ωB97M-V//ωB97X-D3(BJ) predicts that the abstraction ZrF4(g) + SiH3(g) → ZrF3(g) + SiH3F(g) (remark: this method missed its lab check on transition metals' reaction enthalpies) has a heat of reaction ΔH at 298 K of 17.9 kJ/mol, a reaction Gibbs free energy (T = 100 °C, p = 1 bar) of 13.6 kJ/mol, a reaction Gibbs free energy (T = 200 °C, p = 1 bar) of 13.0 kJ/mol, a reaction Gibbs free energy (T = 300 °C, p = 1 bar) of 12.7 kJ/mol and a reaction Gibbs free energy (T = 400 °C, p = 1 bar) of 12.6 kJ/mol.
ωB97M-V//ωB97X-D3(BJ) gives the gas-phase dissociative electron attachment e⁻ + V(NEtMe)3 → V(NEtMe)2⁻ + NEtMe (remark: not checked against measurements) a thermochemical threshold Eth(0 K) of 2.77 eV.
harmonic transition-state theory on optB88-vdW//rev-vdW-DF2 gives the reaction Cu(hfac)(vtms)* → Cu(CF3C(O)CC(CF3)O)(vtms)* + H* on Al-terminated θ-CuAl2(001) precovered with 15.9 Al per nm² (1.83 nm² cell, hfac: hexafluoroacetylacetonate, vtms: vinyltrimethylsilane, SiC5H12) (remark: the same calculation in rev-vdW-DF2 missed its lab check on clean surfaces' barriers; the surface itself rearranges; a bond is so stretched that an adsorbate may be little more than its pieces; an adsorbed state may be short-lived; it may split as it lands; the barrier may be far too high, as the path may not begin at the reactant's lowest pose; may be too fast, as any rise to the separated fragments isn't counted) a log10 of the forward rate constant in s⁻¹ at 200 °C of -12.9, a log10 of the forward rate constant in s⁻¹ at 300 °C of -8.2 and a log10 of the forward rate constant in s⁻¹ at 400 °C of -4.9.
ωB97M-V/SMD//B3LYP-D4 gives the aqueous cleavage of the Y-O bond of Y(OH)2(H2O)-OSi(OH)3 (a cluster model of a silicate of Y) by water (microsolvated by 3 additional waters, hydrolysis in pure water) (remark: this method missed its lab check; the change with temperature is unreliable; the metal has fewer neighbors than in many solids, so may react far more easily than its film; the metal may hold too few waters; ωB97M-V's barriers on metals are below measured ones; forms with a further bridge, which can be much lower, were left out) a ΔG‡ at 80 °C (maximum rise in G from the reactants or any prior minimum) of 50.3 kJ/mol, a log10 of the pseudo-first-order Eyring rate constant per bond in s⁻¹ at 80 °C in pure water of 5.4, a ΔG‡ at 160 °C (maximum rise in G from the reactants or any prior minimum) of 53.1 kJ/mol and a log10 of the pseudo-first-order Eyring rate constant per bond in s⁻¹ at 160 °C in pure water of 6.6.